Simulation summary

crystal; symmetry; case; method; remark; result
Fe1 Zn4 Zr5 (110) surface; P4/mmm; 9.2 Å slab; HSE06; -; "near-Fermi-level density of states (DOS, window half-width ≈ 0.2 eV) 0.414 states/eV per atom; spin polarisation in the vicinity of the Fermi level -6.39 %; highest spin moment of any atom 2.869 μ_B"
Mg1 Sr1 Zn1; P4/nmm; -; r²SCAN; -; near-Fermi-level density of states (DOS, window half-width ≈ 0.2 eV) 0.651 states/eV per atom
Ca2 Pd3 Sb2 (100) surface; C2/m; 14.9 Å slab; HISS; -; near-Fermi-level density of states (DOS, window half-width ≈ 0.2 eV) 0.341 states/eV per atom
SrRuPb2O6; P21/c; (001) surface, 16.6 Å film; vdW-DF-cx; -; "near-Fermi-level density of states (DOS, window half-width ≈ 0.2 eV) 0.379 states/eV per atom; spin polarisation in the vicinity of the Fermi level -2.32 %; highest spin moment of any atom 1.083 μ_B"
Bi1 La3 S2 (11-20) surface; P-3m1; 4.3 Å slab; PBEsol; doubtful; near-Fermi-level density of states (DOS, window half-width ≈ 0.2 eV) 0.758 states/eV per atom
RbSmC2O6; C2/c; (001) surface, 6.7 Å film; PBEsol; -; "near-Fermi-level density of states (DOS, window half-width ≈ 0.2 eV) 0.724 states/eV per atom; spin polarisation in the vicinity of the Fermi level 100 %; highest spin moment of any atom 5.018 μ_B"
Ba1 Ca1 Sb1 (101) surface; P4/nmm; 12.9 Å slab; optB86b-vdW; -; near-Fermi-level density of states (DOS, window half-width ≈ 0.2 eV) 1.013 states/eV per atom
Br6 Fr2 W1; Fm-3m; -; r2SCAN+rVV10; -; near-Fermi-level density of states (DOS, window half-width ≈ 0.2 eV) 1.322 states/eV per atom
Ta3 W1; -; (110) slab, around 9 angstroms thick, outermost tungsten swapped out for rhenium; HISS; -; near-Fermi-level density of states (DOS, window half-width ≈ 0.2 eV) 0.800 states/eV per atom
MgAgBi; F-43m; (110) surface, 7.0 Å film; r²SCAN; doubtful; near-Fermi-level density of states (DOS, window half-width ≈ 0.2 eV) 0.172 states/eV per atom
HfZr4C4N; I4/mmm; (110) surface, 9.3 Å film; HSE06; -; near-Fermi-level density of states (DOS, window half-width ≈ 0.2 eV) 0.133 states/eV per atom
Au1 Cu1 Pd6 Sn4 (10-10) surface; P-3m1; 3.9 Å slab; rev-vdW-DF2; -; near-Fermi-level density of states (DOS, window half-width ≈ 0.2 eV) 0.474 states/eV per atom
Ru1 Ta1 Zr1; -; (110) slab, around 11 angstroms thick, outermost ruthenium swapped out for iron; HSE12s; -; near-Fermi-level density of states (DOS, window half-width ≈ 0.2 eV) 0.587 states/eV per atom
C2 Hf8 N3 (110) surface; C2/m; 11.0 Å slab; HSE06; -; near-Fermi-level density of states (DOS, window half-width ≈ 0.2 eV) 0.457 states/eV per atom
In2 La1 Y3; -; (110) slab, thickness ≈ 9 Å, indexed as {10-10} in the underlying hexagonal cell; MS-PBEl; -; near-Fermi-level density of states (DOS, window half-width ≈ 0.2 eV) 0.898 states/eV per atom
Al2 Pt3 (0001) surface; P63/mmc; 6.5 Å slab; PBEsol; doubtful; near-Fermi-level density of states (DOS, window half-width ≈ 0.2 eV) 0.361 states/eV per atom
N1 Ti1 Zr2 (100) surface; Immm; 9.9 Å slab; PBEsol; -; near-Fermi-level density of states (DOS, window half-width ≈ 0.2 eV) 0.921 states/eV per atom
Mo2 Zn1; -; (10-10) slab, thickness ≈ 12 Å, indexed as {211} in the underlying cubic cell, W substituted for the outermost Mo; HSE06; -; near-Fermi-level density of states (DOS, window half-width ≈ 0.2 eV) 0.570 states/eV per atom
Ga2 Mo1 Nb2 (100) surface; P4/mbm; 6.7 Å slab; MVS; -; near-Fermi-level density of states (DOS, window half-width ≈ 0.2 eV) 0.769 states/eV per atom
Al1 La1 Zn1 (110) surface; C2/m; 7.9 Å slab; r2SCAN+SOC; -; near-Fermi-level density of states (DOS, window half-width ≈ 0.2 eV) 0.743 states/eV per atom
Cu1 Fe1 Pt1 (100) surface; Imm2; 6.7 Å slab; PBEsol; -; "near-Fermi-level density of states (DOS, window half-width ≈ 0.2 eV) 0.709 states/eV per atom; spin polarisation in the vicinity of the Fermi level -45.73 %; highest spin moment of any atom 3.127 μ_B"
Co1 Ni4 Pt4 (100) surface; I4/mmm; 7.9 Å slab; PBEsol; -; "near-Fermi-level density of states (DOS, window half-width ≈ 0.2 eV) 1.497 states/eV per atom; spin polarisation in the vicinity of the Fermi level -67.72 %; highest spin moment of any atom 2.020 μ_B"
Au2 Ge4 Y3; C2/m; -; LDA; -; near-Fermi-level density of states (DOS, window half-width ≈ 0.2 eV) 0.396 states/eV per atom
PdNiTe; Pnma; (010) surface, 5.6 Å film; TM; -; near-Fermi-level density of states (DOS, window half-width ≈ 0.2 eV) 0.702 states/eV per atom